Relaxed structures from a DFT study of Bi on As's site at the As core of the Lomer edge dislocation in GaAs (F-43m)

They can include metastable forms and reference structures, such as a clean host or a free molecule. Learned potentials proposed many of the starting structures, and made any amorphous part.

The defect in the dipole's cell (As279BiGa280), relaxed in r2SCAN:
560
Lattice="19.9079 -20.1493 -2.0116 19.9108 20.1493 1.9971 0 0 16.0337" pbc="T T T"
Ga 19.957 -18.002 -0.01
As 22.049 -16.565 -0.009
As 18.077 -16.514 -0.007
Ga 24.432 -12.284 -0.01
Ga 20.441 -12.249 -0.008
Ga 16.548 -12.138 -0.006
Ga 12.631 -11.979 -0.008
As 26.511 -10.885 -0.011
As 18.535 -10.751 -0.006
As 22.454 -10.812 -0.009
As 10.614 -10.675 -0.005
As 14.638 -10.678 -0.006
Ga 8.634 -6.675 -0.003
Ga 12.598 -6.675 -0.005
Ga 16.498 -6.564 -0.006
Ga 20.367 -6.475 -0.009
Ga 24.377 -6.469 -0.011
Ga 28.467 -6.381 -0.012
Ga 32.585 -6.388 -0.014
As 10.615 -5.362 -0.004
As 6.729 -5.224 -0.003
As 14.503 -5.225 -0.005
As 18.354 -5.037 -0.008
As 22.317 -5.027 -0.01
As 26.355 -4.976 -0.011
As 34.711 -5.008 -0.034
As 30.526 -4.86 -0.015
Ga 9.399 -1.238 -0.004
Ga 11.833 -1.24 -0.004
Ga 5.556 -0.823 -0.001
Ga 15.675 -0.823 -0.007
Ga 1.545 -0.744 -0.001
Ga 19.689 -0.743 -0.007
Ga 23.726 -0.696 -0.007
Ga 37.331 -0.703 -0.014
Ga 27.817 -0.618 -0.009
Ga 33.25 -0.62 -0.01
Ga 32.284 2.76 1.844
As 19.577 -19.404 1.997
Ga 18.293 -15.096 1.997
Ga 22.259 -15.141 1.996
As 20.33 -13.673 1.996
As 24.347 -13.737 1.995
As 16.479 -13.517 1.998
Ga 18.533 -9.358 1.997
Ga 22.455 -9.366 1.995
Ga 26.499 -9.395 1.994
Ga 10.616 -9.333 2
Ga 14.627 -9.333 1.998
As 8.607 -8.017 2.001
As 12.624 -8.017 1.999
As 16.578 -7.933 1.998
As 20.472 -7.897 1.996
As 24.464 -7.929 1.994
As 28.511 -7.878 1.993
Ga 10.616 -4.03 2
Ga 6.847 -3.864 2.001
Ga 14.386 -3.865 1.999
Ga 18.157 -3.625 1.996
Ga 22.126 -3.596 1.994
Ga 34.866 -3.57 1.965
Ga 26.217 -3.519 1.992
Ga 30.518 -3.376 1.995
As 8.792 -2.512 1.999
As 12.44 -2.514 2
As 5.125 -2.214 2.003
As 16.107 -2.214 1.998
As 20.044 -2.147 1.997
As 24.05 -2.116 1.997
As 32.866 -2.096 1.952
As 37.005 -2.125 1.989
As 28.212 -2.017 2.001
Ga 8.186 1.91 2.002
Ga 13.044 1.909 1.998
Ga 4.059 2.098 2.003
Ga 17.171 2.098 1.996
Ga 21.179 2.148 1.994
Ga 25.113 2.214 1.995
Ga 35.924 2.202 1.985
Ga 28.762 2.696 1.984
As 10.614 3.105 2
As 6.243 3.467 2.002
As 14.986 3.466 1.998
As 19.087 3.584 1.997
As 23.054 3.641 1.995
As 26.746 3.951 1.982
As 34.316 3.965 1.968
As 30.503 4.29 1.976
Ga 8.6 7.717 2.001
Ga 12.632 7.715 1.999
Ga 16.709 7.862 1.998
Ga 20.702 7.897 1.996
Ga 24.593 8.01 1.995
Ga 28.509 8.171 1.996
As 10.616 9.241 2
As 14.63 9.26 1.998
As 18.689 9.331 1.997
As 22.607 9.396 1.995
As 26.501 9.471 1.996
Ga 24.646 13.585 1.995
Ga 16.78 13.659 1.989
Ga 20.779 13.67 1.996
As 18.829 15.116 1.996
As 22.789 15.111 1.996
Ga 19.956 -18.002 4.003
As 22.048 -16.565 4.001
As 18.076 -16.514 4
Ga 24.432 -12.284 3.999
Ga 20.441 -12.249 4
Ga 16.548 -12.138 4.002
Ga 12.631 -11.978 4.006
As 26.511 -10.884 3.998
As 18.535 -10.751 4.001
As 22.454 -10.812 3.999
As 10.614 -10.675 4.004
As 14.638 -10.678 4.003
Ga 8.634 -6.675 4.005
Ga 12.598 -6.675 4.003
Ga 16.498 -6.564 4.002
Ga 20.368 -6.474 4
Ga 24.377 -6.468 3.998
Ga 28.465 -6.382 3.998
Ga 32.59 -6.388 3.997
As 10.615 -5.362 4.004
As 6.729 -5.224 4.005
As 14.503 -5.225 4.003
As 18.354 -5.037 4.001
As 22.317 -5.026 4
As 26.355 -4.975 3.998
As 34.707 -4.991 3.996
As 30.529 -4.866 3.998
Ga 9.399 -1.24 4.004
Ga 11.832 -1.241 4.004
Ga 5.561 -0.822 4.007
Ga 15.668 -0.823 4.002
Ga 33.397 -0.841 3.998
Ga 1.558 -0.744 4.008
Ga 19.671 -0.742 4.001
Ga 23.681 -0.698 3.999
Ga 37.362 -0.704 3.995
Ga 27.737 -0.616 4
As 7.754 0.529 4.006
As 13.475 0.529 4.003
As 3.687 0.695 4.008
As 17.541 0.695 4.001
As 21.557 0.749 4
As 25.559 0.817 4.001
As 35.461 0.798 3.994
Bi 31.819 1.269 3.995
As 29.114 1.367 3.999
Ga 10.615 4.631 4.004
Ga 6.403 4.91 4.006
Ga 14.827 4.908 4.003
Ga 18.879 5.007 4.001
Ga 22.845 5.055 4.001
Ga 26.672 5.309 3.998
Ga 34.372 5.311 3.996
Ga 30.533 5.57 3.997
As 8.581 6.213 4.005
As 12.649 6.211 4.004
As 16.791 6.41 4.002
As 20.808 6.476 4.001
As 24.658 6.634 3.999
As 28.519 6.83 3.998
As 32.535 6.839 3.996
Ga 10.617 10.744 4.004
Ga 14.645 10.749 4.003
Ga 18.692 10.775 4.002
Ga 22.612 10.789 4
Ga 26.514 10.817 3.999
As 16.684 12.21 4.001
As 20.672 12.247 4.001
As 24.563 12.217 3.999
As 12.633 12.267 4.003
Ga 19.024 16.547 4
Ga 22.988 16.523 4
As 21.101 18 4.001
As 19.558 -19.405 6.006
Ga 18.294 -15.094 6.005
Ga 22.261 -15.141 6.005
As 20.332 -13.672 6.005
As 24.348 -13.737 6.004
As 16.494 -13.5 6.017
Ga 18.533 -9.357 6.005
Ga 22.455 -9.366 6.003
Ga 26.5 -9.395 6.003
Ga 10.615 -9.331 6.008
Ga 14.627 -9.331 6.006
As 8.606 -8.016 6.009
As 12.624 -8.016 6.007
As 16.579 -7.932 6.006
As 20.472 -7.897 6.004
As 24.464 -7.928 6.003
As 28.511 -7.878 6.003
Ga 10.616 -4.029 6.008
Ga 6.847 -3.864 6.009
Ga 14.386 -3.865 6.007
Ga 18.157 -3.625 6.005
Ga 22.126 -3.596 6.005
Ga 34.866 -3.571 6.027
Ga 26.216 -3.52 6.004
Ga 30.519 -3.377 6.001
As 8.792 -2.512 6.008
As 12.44 -2.514 6.009
As 5.124 -2.214 6.01
As 16.107 -2.214 6.005
As 20.043 -2.147 6.004
As 24.05 -2.116 6.002
As 32.866 -2.098 6.042
As 37.004 -2.126 6
As 28.212 -2.018 5.997
Ga 8.186 1.91 6.011
Ga 13.044 1.909 6.007
Ga 4.058 2.098 6.013
Ga 17.171 2.098 6.006
Ga 21.179 2.148 6.007
Ga 25.112 2.213 6.006
Ga 35.924 2.201 6.004
Ga 28.759 2.697 6.012
As 10.614 3.106 6.009
As 6.243 3.467 6.011
As 14.986 3.466 6.008
As 19.087 3.585 6.007
As 23.053 3.641 6.007
As 26.744 3.952 6.015
As 34.314 3.964 6.024
As 30.501 4.291 6.017
Ga 8.6 7.717 6.009
Ga 12.633 7.715 6.008
Ga 16.709 7.862 6.007
Ga 20.701 7.897 6.006
Ga 24.593 8.01 6.003
Ga 28.509 8.17 5.999
As 10.617 9.241 6.009
As 14.63 9.261 6.008
As 18.688 9.332 6.007
As 22.607 9.397 6.004
As 26.501 9.471 6.001
Ga 24.646 13.585 6.003
Ga 16.775 13.666 6.007
Ga 20.778 13.67 6.005
As 18.829 15.117 6.006
As 22.789 15.111 6.004
Ga 32.282 2.759 6.143
Ga 19.951 -18.003 8.01
As 22.045 -16.565 8.008
As 18.075 -16.51 8.009
Ga 24.433 -12.284 8.008
Ga 20.442 -12.247 8.009
Ga 16.554 -12.128 8.018
Ga 12.63 -11.974 8.011
As 26.512 -10.885 8.007
As 22.455 -10.811 8.008
As 10.614 -10.669 8.014
As 14.639 -10.675 8.012
As 18.54 -10.745 8.013
Ga 8.633 -6.674 8.013
Ga 12.598 -6.673 8.011
Ga 16.498 -6.563 8.011
Ga 20.368 -6.473 8.008
Ga 24.377 -6.469 8.008
Ga 28.467 -6.381 8.008
Ga 32.585 -6.388 8.008
As 10.615 -5.361 8.012
As 6.728 -5.223 8.013
As 14.503 -5.224 8.012
As 18.355 -5.037 8.009
As 22.318 -5.026 8.009
As 26.355 -4.976 8.007
As 34.712 -5.009 8.026
As 30.526 -4.861 8.01
Ga 9.399 -1.239 8.013
Ga 11.833 -1.24 8.013
Ga 5.556 -0.823 8.015
Ga 15.675 -0.823 8.01
Ga 1.545 -0.744 8.016
Ga 19.688 -0.743 8.009
Ga 23.725 -0.697 8.007
Ga 37.331 -0.704 8.003
Ga 27.816 -0.619 8.006
Ga 33.249 -0.62 8.002
As 7.751 0.529 8.014
As 13.479 0.528 8.011
As 3.68 0.694 8.016
As 17.551 0.694 8.009
As 21.582 0.746 8.008
As 25.618 0.821 8.007
As 35.437 0.815 8.007
As 29.275 1.35 8.009
Ga 10.615 4.631 8.013
Ga 6.404 4.91 8.015
Ga 14.827 4.908 8.012
Ga 18.879 5.007 8.011
Ga 22.843 5.056 8.011
Ga 26.664 5.321 8.016
Ga 34.393 5.331 8.023
Ga 30.509 5.596 8.012
As 8.582 6.213 8.014
As 12.649 6.211 8.013
As 16.791 6.41 8.012
As 20.807 6.476 8.011
As 24.651 6.641 8.012
As 32.534 6.837 8.007
As 28.501 6.853 8.015
Ga 10.617 10.744 8.013
Ga 14.645 10.749 8.013
Ga 18.692 10.775 8.011
Ga 22.612 10.789 8.008
Ga 26.514 10.817 8.006
As 16.684 12.21 8.013
As 20.672 12.248 8.01
As 24.563 12.217 8.006
As 12.633 12.267 8.014
Ga 19.023 16.547 8.012
Ga 22.988 16.523 8.009
As 21.101 18 8.009
As 31.764 1.338 8.058
As 19.556 -19.405 10.014
Ga 18.293 -15.092 10.013
Ga 22.259 -15.142 10.013
As 20.331 -13.671 10.013
As 24.347 -13.738 10.012
As 16.48 -13.514 10.015
Ga 18.537 -9.35 10.014
Ga 22.456 -9.365 10.012
Ga 26.5 -9.395 10.012
Ga 10.615 -9.327 10.017
Ga 14.627 -9.329 10.015
As 8.605 -8.014 10.018
As 12.624 -8.013 10.016
As 16.58 -7.931 10.015
As 20.476 -7.893 10.013
As 24.465 -7.929 10.012
As 28.512 -7.878 10.012
Ga 10.616 -4.029 10.017
Ga 6.846 -3.863 10.018
Ga 14.387 -3.864 10.016
Ga 18.16 -3.624 10.014
Ga 22.131 -3.594 10.012
Ga 26.221 -3.519 10.011
Ga 34.837 -3.526 10.012
Ga 30.527 -3.361 10.01
As 8.792 -2.512 10.017
As 12.44 -2.514 10.017
As 5.122 -2.214 10.019
As 16.11 -2.214 10.014
As 20.048 -2.148 10.013
As 24.059 -2.116 10.012
As 36.996 -2.122 10.008
As 28.224 -2.022 10.01
As 32.834 -2.027 10.006
Ga 8.184 1.909 10.019
Ga 13.047 1.908 10.015
Ga 4.055 2.097 10.02
Ga 17.177 2.096 10.014
Ga 21.189 2.145 10.013
Ga 25.127 2.207 10.012
Ga 35.924 2.21 10.01
Ga 28.788 2.69 10.01
Ga 32.255 2.685 10.035
As 10.615 3.104 10.017
As 6.241 3.467 10.019
As 14.99 3.465 10.015
As 19.095 3.582 10.014
As 23.065 3.637 10.013
As 26.764 3.939 10.013
As 34.281 3.935 10.011
As 30.523 4.285 10.011
Ga 8.6 7.717 10.018
Ga 12.633 7.715 10.017
Ga 16.709 7.862 10.016
Ga 20.701 7.897 10.015
Ga 24.59 8.015 10.015
Ga 28.504 8.184 10.016
As 10.617 9.241 10.018
As 14.63 9.26 10.017
As 18.688 9.332 10.016
As 22.604 9.399 10.014
As 26.495 9.48 10.014
Ga 24.645 13.587 10.01
Ga 16.78 13.658 10.025
Ga 20.778 13.67 10.015
As 18.828 15.116 10.016
As 22.788 15.112 10.013
Ga 19.951 -18.003 12.018
As 22.045 -16.565 12.017
As 18.075 -16.51 12.017
Ga 24.433 -12.284 12.016
Ga 20.442 -12.248 12.017
Ga 16.554 -12.127 12.011
Ga 12.63 -11.974 12.02
As 26.511 -10.885 12.015
As 22.455 -10.812 12.016
As 10.614 -10.669 12.02
As 14.639 -10.675 12.018
As 18.54 -10.745 12.015
Ga 8.633 -6.674 12.023
Ga 12.598 -6.673 12.021
Ga 16.498 -6.563 12.019
Ga 20.37 -6.472 12.018
Ga 24.378 -6.468 12.016
Ga 28.469 -6.379 12.015
Ga 32.584 -6.382 12.014
As 10.615 -5.361 12.022
As 6.727 -5.223 12.022
As 14.504 -5.224 12.021
As 18.355 -5.036 12.018
As 22.32 -5.025 12.017
As 26.357 -4.975 12.015
As 34.698 -4.983 12.013
As 30.528 -4.856 12.014
Ga 9.399 -1.238 12.021
Ga 11.833 -1.239 12.021
Ga 5.555 -0.823 12.024
Ga 15.677 -0.823 12.019
Ga 1.542 -0.744 12.025
Ga 19.691 -0.743 12.018
Ga 23.728 -0.697 12.016
Ga 37.326 -0.7 12.011
Ga 27.819 -0.62 12.015
Ga 33.236 -0.624 12.013
As 7.75 0.528 12.023
As 13.48 0.528 12.019
As 3.678 0.694 12.025
As 17.553 0.694 12.018
As 21.585 0.745 12.017
As 25.622 0.819 12.017
As 35.431 0.817 12.011
As 29.275 1.349 12.013
As 31.762 1.336 12.013
Ga 10.615 4.63 12.021
Ga 6.403 4.909 12.023
Ga 14.829 4.907 12.02
Ga 18.883 5.005 12.018
Ga 22.849 5.052 12.017
Ga 26.675 5.312 12.015
Ga 34.375 5.311 12.012
Ga 30.522 5.587 12.013
As 8.581 6.212 12.022
As 12.65 6.21 12.021
As 16.793 6.408 12.019
As 20.812 6.473 12.017
As 24.66 6.634 12.016
As 28.511 6.845 12.015
As 32.535 6.841 12.013
Ga 10.616 10.744 12.022
Ga 14.643 10.748 12.022
Ga 18.693 10.772 12.023
Ga 22.61 10.792 12.017
Ga 26.51 10.826 12.016
As 16.685 12.205 12.027
As 20.669 12.249 12.019
As 24.559 12.223 12.016
As 12.631 12.267 12.023
Ga 19.016 16.549 12.019
Ga 22.984 16.523 12.018
As 21.095 18 12.018
As 19.559 -19.405 14.022
Ga 18.294 -15.094 14.022
Ga 22.261 -15.141 14.02
As 20.332 -13.672 14.021
As 24.348 -13.737 14.02
As 16.494 -13.5 14.012
Ga 18.533 -9.357 14.023
Ga 22.455 -9.366 14.02
Ga 26.5 -9.395 14.019
Ga 10.615 -9.331 14.026
Ga 14.627 -9.332 14.023
As 8.606 -8.016 14.026
As 12.624 -8.016 14.024
As 16.579 -7.932 14.023
As 20.472 -7.897 14.021
As 24.464 -7.929 14.019
As 28.511 -7.878 14.018
Ga 10.616 -4.029 14.026
Ga 6.846 -3.863 14.026
Ga 14.387 -3.864 14.025
Ga 18.16 -3.624 14.022
Ga 22.131 -3.594 14.021
Ga 26.221 -3.519 14.019
Ga 34.837 -3.526 14.014
Ga 30.527 -3.361 14.018
As 8.792 -2.512 14.025
As 12.44 -2.514 14.026
As 5.122 -2.214 14.028
As 16.11 -2.214 14.023
As 20.048 -2.148 14.022
As 24.059 -2.115 14.021
As 36.996 -2.121 14.015
As 28.224 -2.022 14.02
As 32.834 -2.027 14.019
Ga 8.184 1.909 14.027
Ga 13.047 1.908 14.024
Ga 4.055 2.097 14.029
Ga 17.177 2.096 14.022
Ga 21.189 2.145 14.021
Ga 25.127 2.207 14.022
Ga 35.924 2.21 14.011
Ga 28.788 2.69 14.016
Ga 32.256 2.686 13.989
As 10.615 3.104 14.025
As 6.241 3.467 14.027
As 14.99 3.465 14.024
As 19.095 3.582 14.022
As 23.066 3.637 14.022
As 26.764 3.939 14.018
As 34.281 3.936 14.013
As 30.523 4.285 14.015
Ga 8.6 7.716 14.026
Ga 12.632 7.714 14.025
Ga 16.71 7.86 14.023
Ga 20.703 7.895 14.021
Ga 24.591 8.014 14.017
Ga 28.504 8.184 14.013
As 10.616 9.239 14.025
As 14.63 9.258 14.024
As 18.691 9.326 14.023
As 22.605 9.398 14.019
As 26.496 9.48 14.017
Ga 24.644 13.587 14.022
Ga 16.77 13.672 14.024
Ga 20.776 13.671 14.023
As 18.825 15.118 14.023
As 22.786 15.112 14.022
As 7.751 0.529 16.031
As 13.479 0.529 16.028
As 3.68 0.694 16.033
As 17.551 0.694 16.026
As 21.582 0.746 16.026
As 25.619 0.821 16.028
As 35.437 0.816 16.015
As 31.765 1.338 15.967
As 29.276 1.351 16.019
Ga 10.615 4.631 16.029
Ga 6.404 4.909 16.031
Ga 14.827 4.907 16.028
Ga 18.879 5.006 16.026
Ga 22.844 5.055 16.024
Ga 26.666 5.32 16.015
Ga 34.394 5.331 16.002
Ga 30.509 5.596 16.015
As 8.581 6.212 16.03
As 12.649 6.21 16.029
As 16.791 6.408 16.027
As 20.808 6.475 16.026
As 24.652 6.64 16.02
As 32.534 6.837 16.018
As 28.502 6.853 16.015
Ga 10.616 10.744 16.029
Ga 14.644 10.748 16.027
Ga 18.694 10.772 16.024
Ga 22.612 10.789 16.025
Ga 26.514 10.817 16.026
As 16.685 12.205 16.022
As 20.671 12.247 16.026
As 24.563 12.217 16.025
As 12.631 12.267 16.027
Ga 19.016 16.549 16.027
Ga 22.984 16.524 16.026
As 21.095 18 16.026
